crystal; system; method; remark; result
Ce-alloyed polar Pca2₁ ZrO2 with Ce on 12.5% of cation sites; (111) thin film, in-plane biaxial strain +2%, one Zr28Ce4O64 quasirandom supercell, homogeneous ferroelectric switching with the path passing through the tetragonal polymorph; GGA-PBEsol; not checked against measurements; "energy of the reversed state relative to the start, with the dopants left in place -2.1 meV per formula unit; spontaneous polarization (half the charge switched along c) 42.3 μC/cm²"
Pca2₁ HfO2 with 6.25% In on cation sites, compensated by vacancies on 1.56% of O sites; (001) thin film, in-plane biaxial strain +2%, one Hf30In2O63 quasirandom supercell, homogeneous ferroelectric switching with the path passing through the tetragonal polymorph; r²SCAN+rVV10; "not checked against measurements; the tetragonal structure is no minimum here, so the path may pass by others"; "energy of the reversed state relative to the start, with the dopants left in place 0.3 meV per formula unit; spontaneous polarization (half the charge switched along c) 43.3 μC/cm²"
polar orthorhombic (Pca21) Hf0.5Zr0.5O2 with Mg on 6.25% of the cation sites and Ta on 12.5% of the cation sites; stress-free, one quasi-random Hf13Zr13Ta4Mg2O64 cell, uniform polarization reversal with the polar and spacer layers swapping roles; GGA-PBEsol; not checked against measurements; "energy of the reversed state relative to the start, with the dopants left in place 0.8 meV per formula unit; spontaneous polarization (half the charge switched along c) 53.2 μC/cm²"
Pca2₁ Hf0.5Zr0.5O2 with 18.8% Cr on cation sites, compensated by vacancies on 4.69% of O sites; zero external stress, single Hf13Zr13Cr6O61 SQS cell, concerted ferroelectric switching via tetragonal geometry; GGA-PBEsol; "not checked against measurements; an electronic state is unsure; the tetragonal structure is no minimum here, so the path may pass by others"; "energy of the reversed state relative to the start, with the dopants left in place 54.2 meV per formula unit; spontaneous polarization (half the charge switched along c) 40.1 μC/cm²"
Si-alloyed polar Pca2₁ Hf0.75Zr0.25O2 with Si on 6.25% of cation sites; zero external stress, single Hf23Zr7Si2O64 SQS cell, concerted ferroelectric switching via tetragonal geometry; r²SCAN+rVV10; "not checked against measurements; the tetragonal structure is distorted"; "energy of the reversed state relative to the start, with the dopants left in place 3.0 meV per formula unit; spontaneous polarization (half the charge switched along c) 41.8 μC/cm²"
polar orthorhombic (Pca21) Hf0.5Zr0.5O2 with Sr on 6.25% of the cation sites and Ta on 12.5% of the cation sites; zero external stress, one special quasi-random Hf13Zr13Ta4Sr2O64 cell, domain-wall-free switching with interchange of the spacer and polar layers; r²SCAN; not checked against measurements; "energy of the reversed state relative to the start, with the dopants left in place 5.9 meV per formula unit; spontaneous polarization (half the charge switched along c) 47.8 μC/cm²"
Ce-alloyed polar Pca2₁ HfO2 with Ce on 12.5% of cation sites; (111) layer under equibiaxial strain of 0%, one Hf28Ce4O64 special quasi-random cell, domain-wall-free switching with interchange of spacer and polar sublayers; GGA-PBEsol; not checked against measurements; "energy of the reversed state relative to the start, with the dopants left in place 5.6 meV per formula unit; spontaneous polarization (half the charge switched along c) 48.5 μC/cm²"
polar orthorhombic (Pca21) HfO2 with Y on 6.25% of the cation sites and Nb on 6.25% of the cation sites; (001) layer under equibiaxial strain of 0%, one Hf28Y2Nb2O64 special quasi-random cell, domain-wall-free switching with interchange of spacer and polar sublayers; GGA-PBEsol; not checked against measurements; "energy of the reversed state relative to the start, with the dopants left in place -1.4 meV per formula unit; spontaneous polarization (half the charge switched along c) 54.0 μC/cm²"
polar Pca2₁ Hf0.5Zr0.5O2 with cation-site La and anion-site H fractions of 6.25% and 3.12% respectively; zero external stress, one special quasi-random Hf15Zr15La2O62H2 cell, domain-wall-free switching with interchange of the spacer and polar layers; GGA-PBEsol; not checked against measurements; "energy of the reversed state relative to the start, with the dopants left in place 32.2 meV per formula unit; spontaneous polarization (half the charge switched along c) 50.5 μC/cm²"
polar orthorhombic Hf0.5Zr0.5O2 containing Si on 3.12% of cation sites and uncompensated V_O on 3.12% of O sites; zero external stress, one special quasi-random Zr16Hf15SiO62 cell, domain-wall-free switching with interchange of the spacer and polar layers; DFT-LDA; not checked against measurements; "energy of the reversed state relative to the start, with the dopants left in place 19.9 meV per formula unit; spontaneous polarization (half the charge switched along c) 55.5 μC/cm²"
La,Si-codoped polar orthorhombic (Pca2_1) HfO2 with La on 12.5% and Si on 6.25% of the cation sites and compensating vacancies on 3.12% of the O sites; zero external stress, one special quasi-random Hf26La4Si2O62 cell, domain-wall-free switching with interchange of the spacer and polar layers; r²SCAN+rVV10; not checked against measurements; "energy of the reversed state relative to the start, with the dopants left in place 52.3 meV per formula unit; spontaneous polarization (half the charge switched along c) 38.8 μC/cm²"
Pca2₁ HfO2 with 6.25% Sc on cation sites, compensated by vacancies on 1.56% of O sites; (001) thin film, in-plane biaxial strain +3%, one Hf30Sc2O63 quasirandom supercell, homogeneous ferroelectric switching with the path passing through the tetragonal polymorph; r²SCAN+rVV10; "not checked against measurements; the tetragonal structure is no minimum here, so the path may pass by others"; "energy of the reversed state relative to the start, with the dopants left in place 6.6 meV per formula unit; spontaneous polarization (half the charge switched along c) 38.8 μC/cm²"
wz-AlN with a cation-site Sb concentration of 8.33%; σ = 0, Al44Sb4N48 SQS (one configuration), homogeneous P reversal, wurtzite → h-BN-like → inverted wurtzite; r²SCAN; "not checked against measurements; an electronic state is unsure"; energy of the reversed state relative to the start, with the dopants left in place 0.9 meV per formula unit